First-principles data

α-cristobalite SiO2(101) with 4.9 single silanols per nm², band of the O-H stretch of OH bonded to Si and Sn (one mode per cell) at the reacting site before the step Sn-O-H* + HfCl4 → Sn-O-HfCl3* + HCl (earlier: SnCl4 binds at O-H and loses Cl as HCl, then H2O replaces the grafted group's Cl with OH, releasing HCl (three times)), 1.6 nm² cell / DFT-PBEsol (remark: not checked against measurements) / infrared intensity I⊥ (per cell, field perpendicular to the surface plane): 16 km/mol
Si(100)-(2×1), with one H on each dimer atom, band of the antisymmetric deformation of CH3 bonded to N (4 modes per cell) at the reacting site after the step Si-H* + Mo(NtBu)2(NMe2)2 → Si-Mo(NtBu)2(NMe2)* + HNMe2, 1.2 nm² cell / DFT-PBEsol (remark: not checked against measurements; the product may have lower forms; rough, from few k-points) / absolute IR intensity A per cell (E ∥ surface, both directions summed): 31 km/mol
NH₂/NH-terminated β-Si₃N₄(0001) (6.0 NH₂ nm⁻², 6.0 NH nm⁻²), band of the N-H stretch of weakly hydrogen-bonded NH bonded to two Si (one mode per cell) at the reacting site after the step N-H* + Hf(OMe)4 → N-Hf(OMe)3* + MeOH, computational cell 1.5 nm² in area / DFT-PBEsol (remark: not checked against measurements; the product may have lower forms) / infrared intensity I⊥ (per cell, field perpendicular to the surface plane): 9.3 km/mol